First-principles data

Task: estimate the PBE+D3(BJ) result for Br3CuNa2 (No. 164) (remark: without LO-TO splitting).
Answer: highest zone-center phonon frequency 234 cm⁻¹